* AgSbGa₂S₅, Sn incorporated on the Sb sublattice in a sheet, 1 in every 4 substituted: PBEsol lattice constant a 3.773 Å, height between the outermost atoms 12.62 Å, mean distance from the doped site to its 6 nearest neighbours 2.783 Å, change in area per atom -0.331 %
* ZnC in P63/mmc: r²SCAN+D3(BJ) lattice constant a 2.476 Å, lattice constant c 19.56 Å
* hexagonal delafossite ScCuO₂, Re incorporated on the Sc sublattice, dopant: Re, 12.5%: r2SCAN lattice constant a 3.204 Å, lattice constant c 11.46 Å, mean distance from the doped site to its 6 nearest neighbours 2.115 Å, change in volume per atom -0.681 %
* TiPtSe₃Te in P3m1, no. 156, In incorporated on the Pt sublattice, 1 in every 4 substituted: r²SCAN+D3(BJ) lattice constant a 3.715 Å, lattice constant c 11.89 Å, mean distance from the doped site to its 6 nearest neighbours 2.780 Å, change in volume per atom 3.178 %